DFT results

## Ga2AlN3 (gallium aluminum nitride) in Imm2, orthorhombic
Boltzmann equation in r²SCAN results
fraction of the phonon thermal conductivity carried by interband tunneling at 300 K (r2SCAN BTE): 0.00 %
ratio of maximum to minimum directional lattice thermal conductivity at 300 K from the Boltzmann transport equation with the r2SCAN functional: 1.31
worst-direction phonon thermal conductivity kph at 300 K (Boltzmann transport, r2SCAN): 114.26 W/(m K)
mean relative spectral width of the phonon modes at 300 K from Boltzmann transport theory at the r²SCAN level: 0.30 %
avg. lattice thermal conductivity (LTC) at 300 K with the r2SCAN meta-GGA: 127.03 W/(m K)

## Sr2CdSbP(130) in Cmc21, orthorhombic
r²SCAN+rVV10 results
specific surface energy: 0.69 J/m^2